Computed values

In2Al2NAs3 (space group Pmm2) (lattice fixed to that of In2Al2NP3) was studied in r2SCAN, where its mean density of states in a window of roughly ±0.2 eV centred on EF equals 0.018 states/eV per atom.
Within HSE06, Ti4InN2S (space group P-6m2) (-2.4% biaxial strain in the (11-20) plane) is found to have a mean density of states in a window of roughly ±0.2 eV centred on EF of 0.379 states/eV per atom, a ΔE vs. the undeformed cell of 18.21 meV per atom and a direction-averaged in-plane stress σip (positive for tension) of -9.701 GPa.
Within HSE06, Si3Se4 (space group C2/m) is found to have a mean density of states in a window of roughly ±0.2 eV centred on EF of 0.234 states/eV per atom.
Hf2IrRhPd2Ga2 (space group P-4m2) (lattice fixed to that of Hf2IrRhCo2Ga2) was studied in LDA, where its mean density of states in a window of roughly ±0.2 eV centred on EF equals 0.556 states/eV per atom.
Within r2SCAN, Cu3Sn (space group P63/mmc) (biaxial ε∥ = +2.4%, (11-20) plane) is found to have a mean density of states in a window of roughly ±0.2 eV centred on EF of 0.274 states/eV per atom, a ΔE vs. the undeformed cell of 6.486 meV per atom and a direction-averaged in-plane stress σip (positive for tension) of 3.306 GPa.
Within PBEsol, Y2Pd6Al (space group C2/m) is found to have a mean density of states in a window of roughly ±0.2 eV centred on EF of 0.346 states/eV per atom.
Within r2SCAN+D3(BJ), HfH2Te2 (space group C2/m) is found to have a mean density of states in a window of roughly ±0.2 eV centred on EF of 0.116 states/eV per atom, a G_VRH of 10.20 GPa, a Hill-averaged Young's modulus of 24.00 GPa and an isotropic Poisson ratio (VRH) of 0.177.
Within HSE06, Hf2IrSi2 (space group P4/mbm) is found to have a mean density of states in a window of roughly ±0.2 eV centred on EF of 0.267 states/eV per atom.